Formula  Symmetry  Case  Method  Total net spin on carbon atoms [electrons]  Total net spin on platinum atoms [electrons]  Total net spin on silicon atoms [electrons]
3C-silicon carbide  F-43m, No. 216  Pt-for-Si substitution, polytype: 3C, defect charge: +1, total spin: 1/2, approx. defect point group: C1  DD-PBE0 on HSE06 geometries  0.57  0.28  0.15